Calculated properties

formula, case, method, remark, charged-state formation energy (q = -1) [eV]
F interstitial in 4:1:1 (In:Ga:Zn) amorphous In-Ga-Zn oxide, "at a site where it rests at charge -1 as a fluoride ion, with F bonded to Ga at 1.88 Å, In at 2.32 Å, Fermi level at the conduction band minimum, against ½F2", DD-PBE0, a learned potential made the glass; not checked against measurements; one site in one model, -2.91